Ge-I, substitutional W atom, neutral defect with 2 unpaired electrons / r2SCAN + T-matrix and Boltzmann transport (remark: this method missed its lab check; leaves out scattering by the defect's spin or reorientation) / 300 K lattice thermal conductivity at a defect density of 1E17 cm-3: 60.3 W/(m·K) / k<sub>L</sub> (300 K, defect conc. 1e18 cm⁻³): 59.5 W/(m·K) / phononic thermal conductivity at 300 K with 1 × 10¹⁹ defects per cubic centimetre: 54.1 W/(m·K) / k<sub>ph</sub> (300 K, defect conc. 1e20 cm⁻³): 36.4 W/(m·K) / lattice thermal conductivity (LTC) with 1 × 10^21 defects/cm^3 at T = 300 K: 14.9 W/(m·K)